Computed values

Sr2Zn3O5, thin film exposing the (010) face, thickness: approx. 8 Å, indexing: ordered cell, substitution: Mg for outermost Zn; vdW-DF3-opt1; ionization potential 4.50 eV
(001)-oriented KZrF5 surface (space group Immm), 9.1 Å thick film; r²SCAN; surface energy 0.17 J/m2
Hf3Pd4Ge2Si2 (space group C2/m); r²SCAN; density of states within about 0.4 eV of the Fermi level 0.294 states/eV per atom
RuZn3Cd3 (space group C2/m); r²SCAN; volume 17.8 Å³/atom
InGa2P3 (space group R3), In_Ga× defect (site 1 of 2), 24-atom host supercell, chemical potentials taken from the elemental phases; DFT-LDA (remark: doubtful: it includes the strain energy of another functional's geometry); formation energy 0.38 eV
NbSnS2Se2 (space group C2/m), two-dimensional structure, 1-layer slab; r2SCAN+D3(BJ); density of states within about 0.2 eV of the Fermi level 0.425 states/eV per atom
Ir3CuAl4 (space group P4/mmm); GGA-PBEsol; volume 13.2 Å³/atom
Sc2In3GaN6 (space group Cm), P_N defect (site 6 of 6), 1 of 24 replaced; r²SCAN; calculated widest gap near the Fermi level 1.136 eV; calculated gap between filled and empty levels 1.136 eV